Simulation summary

Q: What does PBEsol give for BaGd2Se3 in P-3m1 (on the lattice of BaLa2Se3)?
A: The bulk modulus is 40 GPa.

Q: What does MACE-MPA-0 (machine-learned potential) give for orthorhombic FeGePb in Pbcm, no. 57?
A: The bulk modulus is 53 GPa.

Task: estimate the MACE-MPA-0+D3(BJ) (machine-learned potential) result for triclinic Ga2O11Si4 in P-1, no. 2.
Answer: bulk modulus 69 GPa

Q: What does HSE06 give for orthorhombic CaGaLaPb in Amm2, no. 38?
A: The bulk modulus is 48 GPa.

Task: estimate the MACE-MPA-0+D3(BJ) (machine-learned potential) result for rhombohedral Na3Te4V in R3m, no. 160.
Answer: bulk modulus 21 GPa

Task: estimate the SevenNet-l3i5 (machine-learned potential) result for tetragonal Pb2STe in P4/mmm, no. 123.
Answer: bulk modulus 40 GPa

Q: What does MACE-MPA-0 (machine-learned potential) give for BaScP2O8 in P-3m1?
A: The bulk modulus is 66 GPa.

Task: estimate the PBEsol result for tetragonal Au3Sb4Sr2Zr in P-4m2, no. 115 (cell parameters taken from Sr2ZrPd3Sb4).
Answer: bulk modulus 101 GPa

Task: estimate the rVV10 result for C6H11NO5 in P1.
Answer: bulk modulus 25 GPa

Q: What does r²SCAN give for tetragonal Ca3PbSe4 in P4/mmm, no. 123?
A: The bulk modulus is 52 GPa.

Q: What does SevenNet-l3i5+D3(BJ) (machine-learned potential) give for orthorhombic HgMgS3Zn in Imm2, no. 44?
A: The bulk modulus is 62 GPa.

Q: What does PBEsol give for ZrCd2Sb in I-4m2?
A: The bulk modulus is 91 GPa.

Task: estimate the r²SCAN result for AgGaS2 in P3m1.
Answer: bulk modulus 82 GPa
Experiment gives AgGaS2 (chalcopyrite, I-42d) a bulk modulus of 67 GPa.

Task: estimate the PET-MAD-S 1.6 (machine-learned potential) result for tetragonal Ca2OPo in P4/nmm, no. 129.
Answer: bulk modulus 54 GPa

Q: What does PET-OMat-S (machine-learned potential) give for Sc2TiAs3 in I4/mmm?
A: The bulk modulus is 92 GPa.

Q: What does MACE-MPA-0+D3(BJ) (machine-learned potential) give for orthorhombic CuO6V2 in Amm2, no. 38?
A: The bulk modulus is 60 GPa.